Simulation summary

According to SevenNet-0 (machine-learned potential), trigonal Ga6AsSb5 in P3m1, #156 (remark: without LO-TO splitting) has a highest phonon wavenumber at q = 0 (without LO–TO splitting) of 196 cm-1. According to CHGNet 0.3.0+D3(BJ) (machine-learned potential), hexagonal ordered W0.75Mo0.25S2 in P-6m2, #187 (+1% [1-100] uniaxial strain) (remark: without LO-TO splitting) has a highest phonon wavenumber at q = 0 (without LO–TO splitting) of 424 cm-1. According to PBE, orthorhombic ordered Mg0.75Zn0.25O in Cmmm, #65 (ε = -2.4% along [010], all other strain components zero) (remark: without LO-TO splitting) has a highest phonon wavenumber at q = 0 (without LO–TO splitting) of 568 cm-1. At the SevenNet-0 (machine-learned potential) level, tetragonal CoNi2Al6 in I4/mmm, #139 (remark: without LO-TO splitting) shows a highest phonon wavenumber at q = 0 (without LO–TO splitting) of 310 cm-1. According to PET-OMAD-S (machine-learned potential), tetragonal ordered MgSe0.8Te0.2 in I-4m2, #119 (remark: without LO-TO splitting) has a highest phonon wavenumber at q = 0 (without LO–TO splitting) of 306 cm-1. At the PBE+D3(BJ) level, monoclinic Se2S in C2, #5 (-2% (001) biaxial strain) (remark: without LO-TO splitting) shows a highest phonon wavenumber at q = 0 (without LO–TO splitting) of 299 cm-1. According to SevenNet-0 (machine-learned potential), cubic Pb2HfNbO6 in Fm-3m, #225 (remark: without LO-TO splitting) has a highest phonon wavenumber at q = 0 (without LO–TO splitting) of 748 cm-1. At the PET-OMat-S (machine-learned potential) level, orthorhombic ZrNiGeSi in Pmn21, #31 (remark: without LO-TO splitting) shows a highest phonon wavenumber at q = 0 (without LO–TO splitting) of 344 cm-1.